| crystal | symmetry | case | theory | remark | result |
|---|---|---|---|---|---|
| (101) surface of α-cristobalite SiO<sub>2</sub> with 4.9 Q³ silanols per nm² | - | reaction Al-O-H* + SiH(NMe2)3 → Al-O-SiH(NMe2)2* + HNMe2 (next cycle's ligand exchange; following O-H* + AlMe3 → O-AlMe2* + CH4 and then O-AlMe2* + H2O → O-AlMe(OH)* + CH4 and then O-AlMe(OH)* + H2O → O-Al(OH)2* + CH4; the grafted Al is bonded to one O and one OH of the surface), periodic cell with a 1.63 nm² cross section | r2SCAN+rVV10 | not checked against measurements; the starting surface has a lower form | adsorption energy before reaction (negative if bound) -1.10 eV; reaction energy (from the separated reactants to the separated products) -0.94 eV; reaction energy (from the separated reactants to the separated products, at the best site found) -1.49 eV; reaction energy (from the separated reactants to the adsorbed products, before desorption) -1.41 eV; desorption energy of the gaseous product 0.48 eV |
| amorphous MgSiO3 | - | one He atom | r2SCAN on r2SCAN+rVV10 geometries | not checked against measurements; a learned potential made the glass | barrier to permeation (highest point of the easiest path through the glass, relative to the free gas, median over 5 cells) 1.05 eV; barrier to diffusion (highest point of the easiest path through the glass, relative to the lowest site, median over 5 cells) 0.97 eV |
| ZrSiO<sub>4</sub> (zirconium silicate) | I4<sub>1</sub>/amd, #141 | Al at the Si position, net spin moment: 1 μB for charge 0, 0 μB for charge -1 | r²SCAN | the same atoms are lower as another defect; such energies were too low in their lab check | vertical emission energy if radiative (electron capture at charge 0) 4.73 eV; vertical photoionization energy (hole release from charge 0) 0.51 eV |
| hydroxylated α-phase Al<sub>2</sub>O<sub>3</sub>(0001) at 15.3 bridging OH per nm² | - | reaction O-H* + Zr(MeCp)2Me(OMe) → O-Zr(MeCp)2(OMe)* + CH4 (first ligand exchange), periodic cell with a 1.37 nm² cross section | r2SCAN+rVV10 | - | highest occupied level of the slab (before the step, relative to vacuum) -5.57 eV; lowest unoccupied level of the slab (before the step, relative to vacuum) -0.60 eV; highest occupied level of the slab (after the step, with any gaseous product gone, relative to vacuum) -4.93 eV; lowest unoccupied level of the slab (after the step, with any gaseous product gone, relative to vacuum) -1.67 eV |
| the aqueous cleavage of the B-N bond of B(NH2)2-NHB(NH2)2 (a cluster model of boron nitride) by water (helped by H3PO4) | - | 3 further explicit waters, etchant at 1 mol/L, associative path | ωB97M-V/C-PCM//B3LYP-D4 | this method missed its lab check | Gibbs energy of the third intermediate relative to the separated reactants (adduct, 25 °C) -30.6 kJ/mol; Gibbs energy of the fourth transition state relative to the separated reactants (3 H transfers, 25 °C) 26.9 kJ/mol; Gibbs energy of the fourth intermediate relative to the separated reactants (adduct, 25 °C) -23.3 kJ/mol; Gibbs energy of the fifth transition state relative to the separated reactants (B-N breaks, 25 °C) 17.7 kJ/mol; Gibbs energy of the product complex relative to the separated reactants (25 °C) -58.2 kJ/mol |
| reaction of the F⁻ anion with Sc(OH)F(H<sub>2</sub>O)–OSc(OH)<sub>2</sub>(H<sub>2</sub>O) (model compound for Sc<sub>2</sub>O<sub>3</sub>) that cleaves the Sc–O linkage in water | - | 3 additional explicit water molecules, 1 M etchant, pathway in which the metal first binds the incoming group | ωB97M-V/C-PCM//B3LYP-D4 | this method missed its lab check; the metal has fewer neighbors than in many solids, so may react far more easily than its film; the metal may hold too few waters; ωB97M-V's barriers on metals are below measured ones; forms with a further bridge, which can be much lower, were left out | Gibbs energy barrier at 25 °C (largest rise from the reactants or any minimum reached first) 44.9 kJ/mol; log10 of the Eyring rate per bond in s⁻¹ (25 °C, 1 mol/L of etchant) 4.9 |
| monoclinic HfO2 | P21/c | N on O's site next to Sr on Hf's site, charge +2, spin 1/2, on the O site with 3 Hf at a mean 2.08 Å, about C1 symmetry, nucleus: N with 2 O at 1.34 to 1.38 Å, 3 Hf at 2.44 to 2.91 Å and 1 Sr at 2.99 Å, part of the defect and with the most spin | DD-PBE0 on HSE06 geometries | - | isotropic ¹⁴N hyperfine coupling a 42.3 MHz; axial ¹⁴N hyperfine coupling b (A∥ = a + 2b) 42.6 MHz; quadrupole coupling eQVzz/h of ¹⁴N 5.09 MHz; net spin on the atom (in its Voronoi cell) 0.676 electrons |
| Σ = 13 (431)[-111] symmetrical tilt grain boundary decorated with phosphorus in face-centred cubic Cu | - | occupying Cu lattice sites, 1.02 solutes per nm² | r²SCAN | - | shortest P-Cu distance 2.23 Å; Bader charge of the P solute -0.57 e; expansion normal to the boundary, relative to the clean one 0.01 Å |
| wurtzite gallium nitride | P6<sub>3</sub>mc, #186 | Li–Si defect pair (Li<sub>Ga</sub>–Si<sub>Ga</sub>), charge 0, Cs symmetry, local vibrational mode: the 11th highest of 11, in a phonon gap | r²SCAN | - | share of the mode's kinetic energy (on the defect's Li) 0.33; share of the mode's kinetic energy (on an N 1.73 Å from the defect's Si) 0.14; share of the mode's kinetic energy (on the defect's Si) 0.11; angle of the motion from the c axis (for the defect's Li) 26 degrees |
| the gas-phase protolysis NbF5 + CH3C(O)OH → Nb(CH3C(O)O)F4 + HF | - | - | PW6B95-D3(BJ)//ωB97X-D3(BJ) | the same calculation in ωB97M-V missed its lab check on activation energies; the saddle lies below the separated products | activation enthalpy at 298 K (from separated reactants, singlet path) -8.8 kJ/mol |
| In<sub>2</sub>O<sub>3</sub> in the amorphous phase | - | In atom (bonded to 6 O; 3.83 Å from the defect) at an O vacancy (charge 0; the missing O was bonded to 4 In; nearest metals In at 2.0 Å, In at 2.1 Å, In at 2.3 Å, In at 2.8 Å and In at 3.4 Å) | HSE06 on r2SCAN geometries | such values missed their lab check, which had only other elements; a learned potential made the glass; the structure isn't a minimum in HSE06; it may ionize in a larger cell | quadrupole coupling C_Q of ¹¹⁵In 190 MHz |
| atomic H adsorbed on Co/Si-terminated CoSi(100) precovered with 2.6 acac per nm² | - | 1.56 nm² cell, acac: acetylacetonate | optB88-vdW//rev-vdW-DF2 | the same calculation in rev-vdW-DF2 missed its lab check on clean surfaces | formation energy (against H2(g)) -0.10 eV |